First-principles data

Compound, System, Theory, Remark, Result
low-cristobalite SiO2 (101) facet terminated by single silanols at 4.9/nm², "N atom (in a molecule with no bond to the surface; bonded to H and 2 C; accepting an H bond from O) of intact adsorbed HNMe2, coverage 0.61 per nm²", r2SCAN ΔSCF on r2SCAN+rVV10 geometries, not checked against measurements, core-level N 1s binding-energy shift (relative to N bonded to H and 2 C in gaseous HNMe2) 0.35 eV; initial-state part of the N 1s shift (relative to N bonded to H and 2 C in gaseous HNMe2) 1.35 eV; final-state (screening) part of the N 1s shift (relative to N bonded to H and 2 C in gaseous HNMe2) -1.00 eV
bare (0001) β-Si3N4, "N atom (bonded to 3 H, and to Si of the surface; donating 2 H bonds to N) of intact adsorbed NH3, coverage 0.67 per nm²", PBEsol ΔSCF on r2SCAN+rVV10 geometries, "not checked against measurements; the surface is metastable, as it has a lower form", N 1s binding energy shift relative to N bonded to 3 H in gas-phase NH3 0.76 eV
uncovered (111) face of copper, "N atom (bonded to O, and to 3 Cu of the surface) of intact adsorbed NO, coverage 1.14 per nm²", PBEsol ΔSCF on r2SCAN+rVV10 geometries, not checked against measurements, "ΔBE(N 1s) vs. N bonded to 3 H in gas-phase NH3, after adding the work function Φ of the adsorbate-free surface -1.05 eV"
rutile stannic oxide, "H at an interstitial site paired with a N substitutional on O, charge 0, atom: N with 1 H at 1.03 Å, 3 Sn at 2.10 to 2.12 Å and 1 O at 2.69 Å, part of the defect", r2SCAN ΔSCF, such values missed their lab check, "ΔE_B(N 1s) relative to N_O (q = -1) 2.25 eV; N 1s BE shift due to initial-state effects, relative to the N-on-O defect at q = -1 1.87 eV; final-state screening term in ΔE_B(N 1s) relative to N_O(q = -1) 0.38 eV"